SevenNet-l3i5 (machine-learned potential) predicts that Mn6Fe6Ga2AsP (I-42m) has a highest zone-centre vibration of the computed cell of 293.8 cm⁻¹ and an energy of mixing from Mn3Fe3GaAs and Mn3Fe3GaP in the P-4m2 structure of 3.117 meV/atom.
GFN1-xTB (tight binding) gives AlGa3P2As2 (#160) a highest zone-centre vibration of the computed cell of 400.8 cm⁻¹.
MACE-MPA-0+D3(BJ) (machine-learned potential) gives P2TaNbO8 (Immm) a highest zone-centre vibration of the computed cell of 663.9 cm⁻¹.
rigid-ion Morse (force field) gives Sn2SiGeO8 (#6) a highest zone-centre vibration of the computed cell of 928.4 cm⁻¹ and an energy of mixing from SnSiO4 and SnGeO4 in the Pmn21 structure of 3.173 meV/atom.
GGA-PBEsol gives MgZnO2 (#123) a highest zone-centre vibration of the computed cell of 497.9 cm⁻¹ and an energy of mixing from MgO and ZnO in the Fm-3m structure of -9.028 meV/atom.
PET-OMat-S (machine-learned potential) gives SiGe4C3 (#215) a highest zone-centre vibration of the computed cell of 613.0 cm⁻¹ and an energy of mixing from Si5C3 and Ge5C3 in the P-43m structure of 50.59 meV/atom.
GGA-PBE predicts that AlIn2BN4 (#8) has a highest zone-centre vibration of the computed cell of 768.9 cm⁻¹.
GFN1-xTB (tight binding) gives Ga3AlAs2PSb (#6) a highest zone-centre vibration of the computed cell of 371.4 cm⁻¹ and an energy of mixing from Ga3AlAs3Sb and Ga3AlP3Sb in the R3m structure of -12.57 meV/atom.